Task: estimate the r2SCAN result for Ti4CrBeTe2 (space group I4/mcm).
Answer: volume 17 Å³/atom

Task: estimate the r2SCAN result for orthorhombic BaBi2SnS5 (space group Cmcm).
Answer: ρ 5.73 g/cm3, energy relative to competing phases 51 meV atom⁻¹ and cohesive energy (E_coh) 3.62 eV/atom

Task: estimate the r2SCAN result for hexagonal LaRh3Si2 (space group P6/mmm).
Answer: ρ 8.40 g/cm3, cohesive energy (E_coh) 6.01 eV/atom and density of states at the Fermi level 0.228 per eV per atom

Task: estimate the r2SCAN result for CsRbKAs7 (space group P1).
Answer: E_f -0.4 eV/atom

Task: estimate the r2SCAN result for orthorhombic Ba2AuBi (space group Cmcm).
Answer: volume 42 Å³/atom

Task: estimate the r2SCAN result for tetragonal SnGe2N4 (space group I-4).
Answer: volume 13 Å³/atom

Q: What does r2SCAN give for orthorhombic PdBi2 (space group Pnnm)?
A: The ρ is 10.86 g/cm3, the energy relative to competing phases is 14 meV atom⁻¹, the cohesive energy (E_coh) is 3.09 eV/atom and the density of states at the Fermi level is 0.42 per eV per atom.
Experiment gives PdBi2 (α, C2/m) a density of 11.65 g/cm³ (X-ray density).

Task: estimate the r2SCAN result for monoclinic Gd3Ni2 (space group C2/m).
Answer: ρ 8.49 g/cm3, energy relative to competing phases -5 meV atom⁻¹, cohesive energy (E_coh) 4.53 eV/atom and density of states at the Fermi level 0.84 per eV per atom